[optB88-vdW//r2SCAN+rVV10] bare Ru(0001), reaction HfCp(NMe2)3 → Hf(C5H5)(NMe2)2* + NMe2* (HfCp(NMe2)3 = (cyclopentadienyl)tris(dimethylamido)hafnium) at a full inhibitor layer of benzaldehyde (bound by benzaldehyde → C7H5O* + ½ H2; 2.5 per nm²), 1.57 nm² cell (remark: not checked against measurements; the inhibitors move aside, over an unknown barrier): energy change of reaction from isolated reactants to adsorbed products = 0.97 eV
[HSE06//r2SCAN+rVV10] Si(111), with one H on each top Si atom, after replacing 5.2 H per nm² by Cl, 1.15 nm² cell (remark: r2SCAN+rVV10 missed its lab check on level shifts): E_HOMO of the slab (vs. vacuum level) = -6.09 eV, LUMO level of the slab relative to vacuum = -4.41 eV
[PBEsol ΔSCF on r2SCAN+rVV10 geometries] bare NiSi(010), in the setting Pnma, whose b is the shortest axis, Al atom (in AlCl2; bonded to 2 Cl, and to 2 Si of the surface) of reacted AlMeCl2 (split into AlCl2 (on Ni and Si) and CH3 (on Si)), coverage 0.89 per nm² (remark: not checked against measurements; the thin slab distorts; the surface is metastable, as it has a lower form; other products may be lower): core-level Al 2p3/2 binding-energy shift (relative to Al bonded to C and 2 Cl in gaseous AlMeCl2, after adding the adsorbate-free surface's work function) = -3.60 eV
[ωB97M-V/C-PCM//B3LYP-D4 with no outer waters] formation of [MoOF3(HF)(H2O)] and H2O from [MoOF3(H2O)2] and HF in aqueous solution (remark: not checked against measurements, and ωB97M-V/SMD's mean absolute error on binding constants is 8.1 log units): logarithmic equilibrium constant log K at 25 °C = -6.0
[optB88-vdW//rev-vdW-DF2] COOH adsorbed on Mo(110) already carrying 7.1 F adatoms per square nanometre, 1.12 nm² cell (remark: the same calculation in rev-vdW-DF2 missed its lab check on clean surfaces): formation energy relative to H2O(g), CH4(g) and H2(g) = 0.84 eV, E_ads − E_ads(clean surface), positive if weaker = 0.33 eV
[optB88-vdW//rev-vdW-DF2] EtCpH on Rh(111), EtCpH: 1-ethylcyclopentadiene (remark: the same calculation in rev-vdW-DF2 missed its lab check): adsorption energy E_ads (negative = bound) = -2.36 eV, formation energy relative to CH4(g) and H2(g) = 4.72 eV
[TASK] Heusler AlNbNi2 (remark: not checked against measurements; the lattice has imaginary phonons at 295 K in one or more functionals): ballistic conductance per unit area across the (001) plane = 0.563 ×10¹⁵ S/m², ballistic conductance per unit area across the (110) plane = 0.594 ×10¹⁵ S/m², ballistic conductance per unit area across the (111) plane = 0.620 ×10¹⁵ S/m², ballistic conductance per area, mean over all planes = 0.596 ×10¹⁵ S/m²
[ωB97M-V/SMD//B3LYP-D4] combined attack of HF and H3O⁺ on a Si(NH2)3-N(CH3)2 cluster representing SiCN with Si–N bond rupture in aqueous medium, 3 further explicit waters, etchant at 1 mol/L, its parts already together, an alternative to the lowest path found, associative path (remark: this method missed its lab check; ωB97M-V's Si-N barriers are far below those from measured etch rates): Gibbs energy of activation at 25 °C taken as the largest increase from the reactants or any preceding minimum = 42.7 kJ mol⁻¹
[ωB97M-V//r2SCAN+rVV10] HNMe2 adsorbed on a free monolayer of MoS2, coverage 0.72 per nm², intact (remark: not checked against measurements): adsorption energy (negative if bound) = -0.43 eV
[optB88-vdW//rev-vdW-DF2] elementary step CHC(CF)O* + * → CHC(C)O* + F* on Cu(111) (remark: not checked against measurements): reaction energy for separately adsorbed reactants and products = 0.03 eV
[a collision-limit estimate on ωB97M(2)//PBE0-D3(BJ)] gas-phase reaction [MgH2]2 → 2 MgH2 (remark: not checked against measurements): log10 of the upper limit to the high-pressure-limit rate constant (s⁻¹) at 200 °C = 1.8, log10 of the upper limit to the high-pressure-limit rate constant (s⁻¹) at 300 °C = 4.3, log10 of the upper limit to the high-pressure-limit rate constant (s⁻¹) at 400 °C = 5.9
[r2SCAN+rVV10] bare TiN(100), reaction triazole → C2H3N3* (with its ring open; triazole = 1,2,4-triazole), 1.16 nm² cell (remark: this method missed its lab check on barriers): energy barrier with respect to the adsorbed state = 1.18 eV, TS energy relative to separated reactants = 0.03 eV